First-principles data

Formula, Symmetry, Case, expt., Theory, Result
Sc8C5, C2/m, (11-1) surface, -, r2SCAN+rVV10, work function 3.28 eV
MgCd11Zn4Se16, I-42m, -, -, r2SCAN+rVV10, density ρ 5.43 g/cm^3; energy relative to the most stable decomposition products 11 meV atom⁻¹; cohesive energy 2.86 eV atom⁻¹
Sc3ZnGa2, P-3m1, -, -, r2SCAN, formation enthalpy -0.59 eV atom⁻¹
Bi2CdO4, P-1, -, -, HSE06, calculated electronic band gap 3.46 eV
Ti3InB, Pm-3m, -, -, r2SCAN+rVV10, formation enthalpy -0.48 eV atom⁻¹
TiSn7O16, Immm, -, -, r2SCAN, density ρ 6.60 g/cm^3; energy relative to the most stable decomposition products 15 meV atom⁻¹; cohesive energy 5.04 eV atom⁻¹
TaWB2(111) slab, Amm2, -, -, the study of adsorption in HSE06 (starting from r2SCAN's structures), HSE06-calculated oxygen adsorption energy ΔE_O -0.953 eV
CuHg2BSe4, I-4, -, -, r2SCAN+rVV10, shear modulus of elasticity 24 GPa; E-modulus 65 GPa
chalcopyrite CdSnP2, I-42d, -, "band gap = 1.17 eV (chalcopyrite, direct, lowest interband transition A)", evGW0, calculated electronic band gap 1.23 eV
ordered inverse spinel Zn2TiO4, -, -, -, r2SCAN, shear modulus of elasticity 66 GPa; E-modulus 175 GPa
Nd2Cu3Ga5, P-4m2, -, -, r2SCAN, density ρ 7.62 g/cm^3; energy relative to the most stable decomposition products 23 meV atom⁻¹; total DOS at the Fermi energy 0.34 per eV per atom
AgNb2Se4, Pnma, -, -, r2SCAN, shear modulus of elasticity 26 GPa; E-modulus 67 GPa